Simulation summary

Crystal	Case	Method	Remark	Result
cleavage of the Si–O bond by aqueous OH⁻ in the SiF3-OSiH3 cluster model of SiO2	4 additional explicit water molecules, 1 M etchant, associative mechanism	DLPNO-CCSD(T)/CBS//B3LYP-D4 plus ωB97M-V/SMD solvation	this method missed its lab check; in ωB97M-V/SMD it lies below a neighboring minimum, so is no barrier from that side	ΔG(separated reactants → TS3) at 25 °C with 2 H transfers in TS3 3.8 kJ mol⁻¹; G(TS4) − G(separated reactants) for H transfer at 25 °C -4.0 kJ mol⁻¹
Si-N bond-breaking reaction in wet etching of silicon nitride by aqueous F⁻ (cluster model Si(NH2)2(OH)-NHSiH3)	2 additional explicit water molecules, 1 M etchant, associative mechanism	ωB97M-V/C-PCM//B3LYP-D4	this method missed its lab check; in ωB97M-V/SMD it lies below a neighboring minimum, so is no barrier from that side	Gibbs free energy of TS3 (Si-N bond cleavage and H transfer) relative to the separated reactants at 25 °C 69.7 kJ mol⁻¹